Simulation summary

r²SCAN molecular dynamics gives one impact of a neutral 36 eV Ar atom on graphite(0001) (incident along the normal, on a line that passes 0.08 Å from C at the top and 1.36 Å from C at the top, slab at 0 K) (remark: not checked against measurements; one trajectory, not a mean) a final count N_broken of broken slab bonds of 0.00.
r²SCAN molecular dynamics predicts that one impact of a neutral 8 eV He atom on pristine W(100) (incident along the normal, on a line that passes 1.41 Å from W at the top and 1.74 Å from W at the top, slab at 0 K) (remark: not checked against measurements; one trajectory, not a mean) has a final count N_broken of broken slab bonds of 0.00.
r²SCAN molecular dynamics gives one impact of a neutral 5 eV H atom on amorphous SiO2 with a free OH surface concentration of 1.4 × 10¹⁴ cm⁻² (incident along the normal, on a line that passes 0.34 Å from O 0.6 Å below the top and 1.46 Å from Si 1.2 Å below the top, slab at 0 K) (remark: not checked against measurements; one trajectory, not a mean; a learned potential made the glass) a final count N_broken of broken slab bonds of 0.00.
r²SCAN molecular dynamics gives one impact of a neutral 4 eV Xe atom on pristine Pt(111) (incident at 45° from the normal, on a line that passes 1.40 Å from Pt at the top and 1.12 Å from Pt at the top, slab at 0 K) (remark: not checked against measurements; one trajectory, not a mean) a final count N_broken of broken slab bonds of 0.00.